compound; case; functional; remark; Ir 4f7/2 core-level binding energy relative to EF (calibrated against one experimental peak) [eV]; ΔBE(Ir 4f7/2) vs. the substrate peak [eV]; Ir 4f7/2 initial-state shift vs. the substrate line [eV]; core-hole screening contribution to the Ir 4f7/2 BE shift relative to the substrate signal [eV]
Ir(111) (clean surface); "surface Ir atom (bonded to 9 Ir, and to C of the adsorbate; 0.2 Å above the adsorbate-free surface's top heavy atom) beside intact adsorbed Mo(CO)6, surface coverage 0.98 nm⁻²"; r2SCAN ΔSCF on r2SCAN+rVV10 geometries; "its lab check passed, but had no case like this; at best metastable, as a reacted form is lower"; 60.76; -0.05; -0.25; 0.20